Formula, Space group, System, Method, Remark, Result, lab value
Pb2O3 (lead oxide), R-3, -, r2SCANh, -, formation energy -1.04 eV/atom, Pb2O3 (P21/c): formation enthalpy -491.7 kJ/mol (298 K)
NiPd, C2/m, -, r2SCAN, -, largest atomic moment 1.03 μB; magnetisation 0.53 T; size of the spin polarisation at Fermi level 65 %; lead of parallel spins over the best other order 19.2 meV per magnetic atom, -
Al4H6C3(BP4O16)(PO4), P21, -, HSE06, -, calculated band gap 6.79 eV, -
LiBaAgSnS4, I-4, -, HSE06, -, calculated least direct gap 2.73 eV, -
SrAl2ThO6 (strontium aluminum thorium oxide), I4/mmm, (100) slab, r2SCAN, -, surface energy 1.78 J/m2, -
BaCe(O2)3, Pm-3, -, HSE06, -, calculated band gap 2.38 eV, -
La3Bi5O12 (lanthanum bismuth oxide), I-43m, -, r2SCAN+U, -, bulk modulus 55 GPa, -
intermetallic CaPd2Ga2, Fddd, (101) slab, r2SCAN, -, surface energy 0.83 J/m2, -
KLa3GeTe3, I4132, -, r2SCAN+rVV10, -, formation energy -1.59 eV/atom, -
intermetallic NiTl3, P42/mnm, -, r2SCAN, -, magnetic moment 0.00 μB/atom, -
Fe3TiN4 (iron titanium nitride), R-3m, -, OFR2, -, formation energy -0.44 eV/atom, -
KDySiO4, Pnma, -, DD-RSH-CAM, 4f levels left out, calculated band gap 8.06 eV, -
Ni3CoTe8 (nickel cobalt telluride), P-3m1, -, r2SCAN+rVV10, -, mean surface energy of the equilibrium shape 0.49 J/m²; share of the equilibrium shape on its main form of face 36 %; flatness of the equilibrium shape 2.03; elongation of the equilibrium shape 1; sphericity of the equilibrium shape 0.86; formation energy of a 5 nm particle -0.128 eV per atom, -
K3InAs2 (potassium indium arsenide), Ibam, -, r2SCAN+rVV10, -, magnetic moment 0.00 μB/atom, -
Rb2CdO2 (rubidium cadmium oxide), Pbcn, -, r2SCAN+rVV10, -, magnetic moment 0.00 μB/atom, -
Tm7P3S6, P-31m, -, r2SCAN, -, bulk modulus 67 GPa, -